First-principles data

Within r²SCAN, CaFeGe in P4/nmm is found to have a 3d-projected electron count per Fe site in the occupied bands of 6.7, an occupied Fe 3d band center relative to the Fermi level of -2.72 eV, a 4s-projected electron count per Ge site in the occupied bands of 1.6, an occupied Ge 4s band center relative to the Fermi level of -8.71 eV, a 4p-projected electron count per Ge site in the occupied bands of 3.9 and an occupied Ge 4p band center relative to the Fermi level of -2.49 eV.
Within r²SCAN, Zr2Ni2Au in P4/mbm is found to have a distance between nearest nickel atoms of 2.46 Å, a shortest Zr–Ni distance of 2.60 Å and a shortest Ni–Au distance of 2.77 Å.
Within r²SCAN+U shifted to the HSE06 gap, TlCaUCl6 in P-31c is found to have an optical absorption edge at 1 μm⁻¹ (direct transitions only) of 3.14 eV, a theoretical onset–gap separation (E_onset − E_gap) of 0.01 eV, an optical absorption edge at 10 μm⁻¹ (direct transitions only) of 3.50 eV, a linear absorption coefficient (direct transitions, 589 nm) of 0.00 per μm and a limiting efficiency of a 0.5-micrometre-thick solar cell based on the direct absorption spectrum of 3.1 %.
LaHfAuAs3 in P2_1/m was studied in r²SCAN, where its formation energy per atom equals -0.99 eV per atom.
Within r²SCAN, CuAuS4 in P2_1/m is found to have a distance between nearest sulfur atoms of 2.09 Å, a shortest Cu–S distance of 2.30 Å and a shortest Au–S distance of 2.37 Å.
SrLa2Ag2Al7 in R-3m was studied in r²SCAN, where its 5d-projected electron count per La site in the occupied bands equals 2.4, its occupied La 5d band center relative to the Fermi level equals -1.94 eV, its 4f-projected electron count per La site in the occupied bands equals 0.1, its occupied La 4f band center relative to the Fermi level equals -1.30 eV, its 4d-projected electron count per Ag site in the occupied bands equals 9.8 and its occupied Ag 4d band center relative to the Fermi level equals -5.52 eV.
Within r²SCAN, Y2TiPt4Al3 in P-4m2 is found to have a theoretical band gap with SOC of 0.00 eV.
Yb(CH3ON)2(HCO2)3 in C2 was studied in r²SCAN, where its formation energy per atom equals -1.01 eV per atom.
Within r²SCAN, Sr4InSi3 in Pmm2 is found to have a volume-specific absorption cross-section σ_abs/V of a small sphere in H₂O (400–700 nm) of 13 μm²/μm³ and a volume-specific absorption cross-section σ_abs/V of a small sphere in H₂O (700–1350 nm) of 6.2 μm²/μm³.
CoAm2(SO4)2(TeO3)2 in P-1 was studied in r²SCAN+U, where its avg. Bader charge (Co) equals 1.45 e, its avg. Bader charge (Am) equals 2.25 e, its avg. Bader charge (Te) equals 2.40 e, its avg. Bader charge (S) equals 4.08 e and its avg. Bader charge (O) equals -1.35 e.
Ba2SiSe3S in P2_1/m was studied in r²SCAN+rVV10, where its elastic shear modulus equals 14.5 GPa, its Young's modulus equals 37.5 GPa, its Poisson's ratio equals 0.29, its ρ equals 4.63 g/cm³, its K equals 28.6 GPa and its universal anisotropy index A^U equals 2.5.
Li4NiPdO6 in C2 was studied in r²SCAN+U, where its 3d-projected electron count per Ni site in the occupied bands equals 8.0, its centroid of the occupied Ni 3d PDOS (E_VBM = 0) equals -3.87 eV, its 4d-projected electron count per Pd site in the occupied bands equals 7.9, its centroid of the occupied Pd 4d PDOS (E_VBM = 0) equals -3.76 eV, its 2p-projected electron count per O site in the occupied bands equals 5.0 and its centroid of the occupied O 2p PDOS (E_VBM = 0) equals -2.76 eV.
Within r²SCAN+rVV10, PtSn3S8 in R-3m is found to have an elastic stiffness C11 of 148 GPa, an elastic stiffness C12 of 35.5 GPa, an elastic stiffness C13 of 10.3 GPa, an elastic stiffness C33 of 29.0 GPa, an elastic stiffness C44 of 8.6 GPa and an elastic stiffness C14 of 3.0 GPa.
Within r²SCAN with spin–orbit coupling, Nb5Cr4Ru in P4/mmm is found to have a magneto-crystalline anisotropy energy density K_MCA of -0.086 MJ/m³, a magnetocrystalline anisotropy energy of -0.020 meV per magnetic atom and a magnetization due to electron spin of 0.16 T.
Tl3Nd2ErSe6 in C2/m was studied in r²SCAN+rVV10 shifted to the HSE06 gap (remark: 4f levels left out), where its theoretical onset–gap separation (E_onset − E_gap) equals 1.01 eV, its optical absorption edge at 10 μm⁻¹ (direct transitions only) equals 3.38 eV, its linear absorption coefficient (direct transitions, 589 nm) equals 0.00 per μm and its limiting efficiency of a 0.5-micrometre-thick solar cell based on the direct absorption spectrum equals 5.6 %.
Na2MgRhO4 in P2/m was studied in r²SCAN, where its unscreened Drude ħω_p equals 1.00 eV, its minimum unscreened plasma energy over polarizations equals 0.40 eV, its lowest volume plasmon energy E_p equals 0.96 eV, its width of the transparent region above the plasmon frequency equals 0.36 eV, its α_s (opaque sample) equals 82 % and its daylight transmittance of a 10 nm film equals 82 %.
LiPb2Br6 in Pnnm was studied in r²SCAN+rVV10, where its 6s-projected electron count per Pb site in the occupied bands equals 1.9, its occupied Pb 6s band center relative to the Fermi level equals -6.68 eV, its 6p-projected electron count per Pb site in the occupied bands equals 1.5, its 4p-projected electron count per Br site in the occupied bands equals 5.4 and its occupied Br 4p band center relative to the Fermi level equals -1.76 eV.
Mn2Co2Pd2GaAl in P-4m2 was studied in r²SCAN (remark: metallic, and in good metals electrons carry most of the heat), where its B/G equals 2.07, its longitudinal wave speed c_L equals 5.57 km s⁻¹, its v_t equals 3.02 km s⁻¹, its v_m equals 3.37 km s⁻¹, its Θ_D equals 424 K and its minimal lattice thermal conductivity (k_min) equals 1.2 W m-1 K-1.
Zr5Rh3 in P6_3/mcm was studied in r²SCAN, where its N_4d(E_F) of Zr in states/(eV·Zr atom) equals 0.97 and its N_4d(E_F) of Rh in states/(eV·Rh atom) equals 0.23.
U3O7S in Pm was studied in HSE, where its theoretical direct gap E_g^dir equals 2.26 eV.
CrRh5Ir2 in I4/mmm was studied in r²SCAN, where its imaginary part of the interband dielectric function at 0.5 eV equals 139, its imaginary part of the interband dielectric function at 0.75 eV equals 93, its imaginary part of the interband dielectric function at 1 eV equals 75, its imaginary part of the interband dielectric function at 1.25 eV equals 57, its imaginary part of the interband dielectric function at 1.5 eV equals 54 and its imaginary part of the interband dielectric function at 2 eV equals 39.
C2H12N6O6S2Zn in Fdd2 was studied in r²SCAN+rVV10, where its principal EFG component V_zz at the Zn site equals -2.68 ×10²¹ V/m², its asymmetry parameter of the electric field gradient at Zn equals 0.98, its magnitude of the Zn quadrupole coupling constant equals 7.92 MHz, its position of the highest-frequency peak in the zinc NQR spectrum equals 2.10 MHz, its principal EFG component V_zz at the C site equals 2.86 ×10²¹ V/m² and its asymmetry parameter of the electric field gradient at C equals 0.05.
CrTi6O12 in P-1 was studied in r²SCAN+U, where its elastic stiffness C24 equals 14.3 GPa, its elastic stiffness C25 equals -25.4 GPa, its elastic stiffness C26 equals 12.4 GPa, its elastic stiffness C34 equals -0.5 GPa, its elastic stiffness C35 equals 20.5 GPa and its elastic stiffness C36 equals -24.3 GPa.
Within r²SCAN, K2ZrGe2O7 in C2/c is found to have an energy separation between the two highest valence bands of 0.00 eV.